Calculated properties

Within r2SCAN meta-GGA, an O atom (bonded to 1 In, 1 Ga and 2 Zn; 3.03 Å from the defect) at an O vacancy (charge 0; the missing O was bonded to 1 In, 1 Ga and 1 Zn; nearest metals In at 1.6 Å, Ga at 1.6 Å, Zn at 2.7 Å, Zn at 3.1 Å and Ga at 3.4 Å) in amorphous InGaZnO4 (a-InGaZnO4) (remark: such values missed their lab check; a learned potential made the glass) is found to have a ¹⁷O C_Q of 1.97 MHz and a ηQ of 0.78.